Computed values

Calculations on CaRhZnSi2 (space group I-4m2) with DFT (r2SCAN) (remark: metallic, and in good metals electrons carry most of the heat) yield a bulk over shear modulus of 2.06, a longitudinal sound speed of 5.91 km/s, a transverse sound speed of 3.21 km/s, a mean sound speed of 3.58 km/s, a Debye temperature of 416 K and a minimum lattice thermal conductivity of 1.0 W/(m K). With DFT (r2SCAN), we obtain for trigonal Sc-Pt-Ga compound Sc2PtGa3 (space group P3m1, #156) (remark: metallic, and in good metals electrons carry most of the heat) a bulk over shear modulus of 2.21, a longitudinal sound speed of 4.55 km/s, a transverse sound speed of 2.41 km/s, a mean sound speed of 2.70 km/s, a Debye temperature of 307 K and a minimum lattice thermal conductivity of 0.76 W/(m K). With DFT (r2SCAN), we obtain for monoclinic CsMgCl3·6H2O (space group C2/c, #15) a bulk over shear modulus of 2.12, a longitudinal sound speed of 3.86 km/s, a transverse sound speed of 2.08 km/s, a mean sound speed of 2.32 km/s, a Debye temperature of 290 K and a minimum lattice thermal conductivity of 0.79 W/(m K). Calculations on orthorhombic Mn8Si (manganese silicide) (space group Fmm2, #42) with DFT (r2SCAN) (remark: metallic, and in good metals electrons carry most of the heat) yield a bulk over shear modulus of 1.45, a longitudinal sound speed of 5.02 km/s, a transverse sound speed of 3.01 km/s, a mean sound speed of 3.33 km/s, a Debye temperature of 416 K and a minimum lattice thermal conductivity of 1.1 W/(m K). Calculations on rhombohedral Sc-Pd-Sn compound Sc4Pd3Sn (space group R-3m, #166) with DFT (r2SCAN) (remark: metallic, and in good metals electrons carry most of the heat) yield a bulk over shear modulus of 3.45, a longitudinal sound speed of 4.71 km/s, a transverse sound speed of 2.15 km/s, a mean sound speed of 2.43 km/s, a Debye temperature of 271 K and a minimum lattice thermal conductivity of 0.70 W/(m K). Calculations on tetragonal Co-Ni-Ga compound Co3NiGa4 (space group P4/mmm, #123) with DFT (r2SCAN) (remark: metallic, and in good metals electrons carry most of the heat) yield a bulk over shear modulus of 2.21, a longitudinal sound speed of 5.63 km/s, a transverse sound speed of 2.99 km/s, a mean sound speed of 3.35 km/s, a Debye temperature of 438 K and a minimum lattice thermal conductivity of 1.3 W/(m K). Calculations on Sr2PrSbO6 (space group P21/c) with DFT (r2SCAN) yield a bulk over shear modulus of 2.07, a longitudinal sound speed of 6.10 km/s, a transverse sound speed of 3.30 km/s, a mean sound speed of 3.69 km/s, a Debye temperature of 445 K and a minimum lattice thermal conductivity of 1.2 W/(m K). With DFT (r2SCAN), we obtain for monoclinic Sc-Pt-Ga-Al compound ScPtGaAl (space group C2/m, #12) (remark: metallic, and in good metals electrons carry most of the heat) a bulk over shear modulus of 2.05, a longitudinal sound speed of 5.06 km/s, a transverse sound speed of 2.75 km/s, a mean sound speed of 3.07 km/s, a Debye temperature of 355 K and a minimum lattice thermal conductivity of 0.89 W/(m K). Calculations on MgGa2S4 (space group R-3m) with r2SCAN+rVV10 yield a bulk over shear modulus of 1.77, a longitudinal sound speed of 4.75 km/s, a transverse sound speed of 2.70 km/s, a mean sound speed of 3.00 km/s, a Debye temperature of 325 K and a minimum lattice thermal conductivity of 0.75 W/(m K). With r2SCAN+rVV10, we obtain for rhombohedral Y8Te4Se3S (space group R-3m, #166) (remark: metallic, and in good metals electrons carry most of the heat) a bulk over shear modulus of 2.14, a longitudinal sound speed of 4.54 km/s, a transverse sound speed of 2.44 km/s, a mean sound speed of 2.72 km/s, a Debye temperature of 274 K and a minimum lattice thermal conductivity of 0.60 W/(m K). With DFT (r2SCAN), we obtain for trigonal Sc-Zr-Ti compound ScZrTi (space group P-3m1, #164) (remark: metallic, and in good metals electrons carry most of the heat) a bulk over shear modulus of 2.03, a longitudinal sound speed of 5.41 km/s, a transverse sound speed of 2.95 km/s, a mean sound speed of 3.29 km/s, a Debye temperature of 351 K and a minimum lattice thermal conductivity of 0.81 W/(m K). With DFT (r2SCAN), we obtain for Ca2InVO6 (space group P21/c) a bulk over shear modulus of 2.00, a longitudinal sound speed of 7.62 km/s, a transverse sound speed of 4.18 km/s, a mean sound speed of 4.66 km/s, a Debye temperature of 611 K and a minimum lattice thermal conductivity of 1.7 W/(m K). With DFT (r2SCAN), we obtain for ScHfPtZn (space group F-43m) (remark: metallic, and in good metals electrons carry most of the heat) a bulk over shear modulus of 3.22, a longitudinal sound speed of 4.15 km/s, a transverse sound speed of 1.95 km/s, a mean sound speed of 2.19 km/s, a Debye temperature of 249 K and a minimum lattice thermal conductivity of 0.65 W/(m K). With DFT (r2SCAN), we obtain for tetragonal Ti2Mn2Co2GeSi (space group P-4m2, #115) a bulk over shear modulus of 1.60, a longitudinal sound speed of 7.49 km/s, a transverse sound speed of 4.37 km/s, a mean sound speed of 4.85 km/s, a Debye temperature of 635 K and a minimum lattice thermal conductivity of 1.8 W/(m K). Calculations on NbCuGa2 (space group P4/mmm) with DFT (r2SCAN) (remark: metallic, and in good metals electrons carry most of the heat) yield a bulk over shear modulus of 1.78, a longitudinal sound speed of 5.63 km/s, a transverse sound speed of 3.19 km/s, a mean sound speed of 3.55 km/s, a Debye temperature of 431 K and a minimum lattice thermal conductivity of 1.1 W/(m K). Calculations on tetragonal Hf2Co5GaB2 (hafnium cobalt gallium boride) (space group P4/mbm, #127) with DFT (r2SCAN) (remark: metallic, and in good metals electrons carry most of the heat) yield a bulk over shear modulus of 1.86, a longitudinal sound speed of 5.81 km/s, a transverse sound speed of 3.25 km/s, a mean sound speed of 3.62 km/s, a Debye temperature of 480 K and a minimum lattice thermal conductivity of 1.4 W/(m K).